PBE0-D3(BJ)//ωB97X-D3(BJ) predicts that the gas-phase conversion of SiCl(CH$_{3}$)$_{3}$ to SiBrCl(CH$_{3}$)$_{2}$ via protonolysis by HBr with release of CH$_{4}$ (remark: the same calculation in ωB97M-V missed its lab check on activation energies) has an activation enthalpy at 298 K (from separated reactants, singlet path) of 127.5 kJ/mol.
r2SCAN-D4//ωB97X-D3(BJ) gives the gas-phase conversion of Ga(C$_{2}$H$_{5}$)$_{3}$ to Ga(C$_{2}$H$_{5}$)$_{2}$Br via protonolysis by HBr with release of C$_{2}$H$_{6}$ (remark: the same calculation in ωB97M-V missed its lab check on activation energies) an activation enthalpy at 298 K (from separated reactants, singlet path) of -16.0 kJ/mol.
PW6B95-D3(BJ)//ωB97X-D3(BJ) gives the gas-phase conversion of SiH(CH$_{3}$)(OH)$_{2}$ to SiH(OH)$_{3}$ via protonolysis by H$_{2}$O with release of CH$_{4}$ (remark: the same calculation in ωB97M-V missed its lab check on activation energies) an activation enthalpy at 298 K (from separated reactants, singlet path) of 149.6 kJ/mol.
CCSD(T)//ωB97X-D3(BJ) gives the reaction MoO$_{2}$Br$_{2}$ + CH$_{3}$C(O)OH → MoO$_{2}$(CH$_{3}$C(O)O)Br + HBr in the gas phase (remark: the same calculation in ωB97M-V missed its lab check on activation energies; its basis overbinds saddles with such heavy atoms, so the barrier is probably too low) an activation enthalpy at 298 K (from separated reactants, singlet path) of 28.1 kJ/mol.